According to PET-OMat-S (machine-learned potential), Pt3Ni5Si8 [Pm, monoclinic] has an E_f of -0.54 eV per atom.

According to PBE, MoSiC2 [P3m1, trigonal] has an E_f of 0.25 eV per atom.

According to MACE-MPA-0+D3(BJ) (machine-learned potential), an atomically thin sheet of Nb2SeS3Br4 [Cm, monoclinic] (1 layer) has an E_f of -0.95 eV per atom.

At the PET-OMat-S (machine-learned potential) level, ordered NbWS0.5Se3.5 [Pm, monoclinic] (remark: doubtful: it includes the strain energy of another functional's geometry) shows an E_f of -0.69 eV per atom.

At the WC level, PtIr3Ge2Si2 [Pm, monoclinic] (remark: doubtful: it includes the strain energy of another functional's geometry) shows an E_f of -0.56 eV per atom.

According to MACE-MPA-0 (machine-learned potential), ordered Zr0.5Ti0.5O2 [Pmc21, orthorhombic] (remark: doubtful) has an E_f of -3.29 eV per atom. Experiment gives ZrTiO4 (Pbcn) a formation enthalpy of -2024.1 kJ/mol (298 K).

According to SCAN, Al3BiO6 [R3, rhombohedral] has an E_f of -2.72 eV per atom.

According to PET-OMat-S+D3(BJ) (machine-learned potential), AlInPAs [Pm] has an E_f of -0.32 eV per atom.

According to PBE, ordered GaAs0.6Sb0.4 [R3m, rhombohedral] has an E_f of -0.24 eV per atom.

At the PBE level, thiospinel FeSc2S4 shows an E_f of -1.43 eV per atom.

According to PET-MAD-S 1.6 (machine-learned potential), an atomically thin sheet of ordered BiSbSe0.5S0.5Te2 has an E_f of -0.26 eV per atom.

According to LDA, ordered NbW0.5Mo1.5S3Se3 [P-62m, hexagonal] (remark: doubtful: it includes the strain energy of another functional's geometry) has an E_f of -1.03 eV per atom.